Computed values

Within r2SCAN+rVV10, one V atom on substrate-free monolayer 1H-WSe$_2$ with a W-centred vacancy complex that includes all six Se neighbours, three from each face (at the transition state for passing through) is found to have an atom–sheet distance, measured from the sheet's mid-plane of 0.05 Å, a net atomic charge of V from Bader analysis of 0.97 e, a m$_{Hirshfeld}$(V) of 1.83 μB, a total magnetic moment of 1 μB, a nearest-neighbour V–W distance of 2.58 Å and a nearest-neighbour V–Se distance of 2.64 Å. Within DFT-r2SCAN, the $\mathrm{Li_{i}}$–$\mathrm{N_{O}}$ complex in ZnO (charge 0, Cs symmetry, local vibrational mode: the highest of 6, shared by the defect's Li and N) (remark: its lab check passed, but had no case like this) is found to have an isotopic shift in harmonic frequency on replacing the defect's ¹⁴N with ¹⁵N of -13.1 cm-1 and a harmonic frequency shift on replacing the defect's ⁷Li with ⁶Li of 18.8 cm-1.